PbMn$_2$I$_6$ [C2/m], 2D sheet, layer count 2 by r2SCAN+D3(BJ) -> magnetization M 1.11 μ_B/atom
Ti$_5$VGa$_6$ [Immm], neutral vacancy on the Ga sublattice (next to 4 Ga, 6 Ti and 2 V), pure-element reservoirs, 36-atom supercell by DFT-PBEsol -> ΔE$_f$ 2.53 eV
CoNi2Se4 [C2/m], (010) surface, 9.0 Å film by DFT (r2SCAN) -> vacuum work function 5.13 eV
SrCr2As2 [I4/mmm], neutral Cr vacancy, 25-atom cell by PBEsol+DMFT (remark: not the ground state) -> maximum dynamically screened moment of a d shell in the paramagnetic state 2.554 μ_B, instantaneous d-shell moment (maximum over sites) 3.086 μ_B
MgZn3SSe3 [Cm], (010) surface, 8.0 Å film by hybrid DFT (HSE06) -> electron affinity (EA) 3.27 eV
Mg2YNi, (001) film, about 12 Å thick (on the ordered crystal's own axes), with In for the outermost Mg by v2-sregTM -> calculated band gap 0.00 eV
Ca$_2$PtGe$_2$ [C2/m], Sn replacing Ge (4-fold site), 1/12 substitution by hybrid DFT (HSE06) -> near-Fermi-level density of states (DOS, window half-width ≈ 0.4 eV) 0.324 states/eV per atom
Li$_2$BF$_5$ [Fddd] by hybrid DFT (HSE06) -> calculated maximum gap around the Fermi energy 10.09 eV, calculated occupied-unoccupied gap 10.09 eV
Hf$_2$RhAl$_3$ [R-3m] by MACE-MPA-0 (machine-learned potential) -> bulk elastic modulus 138 GPa
La$_2$Cu$_2$Ga [P4/mbm], In replacing Ga, 1/6 substitution by DFT (LDA) (remark: doubtful: it includes the strain energy of another functional's geometry) -> ΔE$_{sub}$ -0.23 eV
Hf$_2$CuIn [I4/mmm], (1 0 0) surface plane, 11.0 Å thin film by hybrid DFT (HSE06) -> near-Fermi-level density of states (DOS, window half-width ≈ 0.2 eV) 0.632 states/eV per atom
ZrTiN [C2/m], neutral vacancy on the N sublattice, simulation box of 36 atoms by vdW-DF2 -> near-Fermi-level density of states (DOS, window half-width ≈ 0.4 eV) 0.803 states/eV per atom
MnAu$_8$Cu$_2$, (110) surface slab, around 8 Å in thickness, indices relative to the ordered structure's axes, outermost Au exchanged for Hg by DFT-PBEsol -> near-Fermi-level density of states (DOS, window half-width ≈ 0.2 eV) 0.397 states/eV per atom, largest local magnetic moment (spin contribution) 4.108 μ_B
BaNiGe [Pnma] by DFT-PBEsol -> near-Fermi-level density of states (DOS, window half-width ≈ 0.4 eV) 0.599 states/eV per atom
Ge$_3$Si$_3$N$_8$ [P3], neutral Li interstitial, simulation box of 28 atoms by LAK -> calculated maximum gap around the Fermi energy 3.974 eV, calculated occupied-unoccupied gap 0.000 eV
Ta$_3$TiV$_6$Cu$_2$ [R3m] by PET-OMAD-S (machine-learned potential) -> E$_f$ -0.01 eV atom⁻¹